{"formula": "HfN (100) surface, bare before adsorption, with 14.7 × 10¹⁴ F atoms/cm² adsorbed", "case": "removal of one surface atom as HfF4(g), lateral cell area of 0.81 nm²", "xc": "rev-vdW-DF2//r2SCAN+rVV10", "remark": "not checked against measurements; a rebuilt layer, which a real surface needn't reach; an upper bound; r2SCAN+rVV10's magnetism here may be an artefact", "removal energy (at the easiest site found, with any ligands taken from the surface) [eV]": 2.75}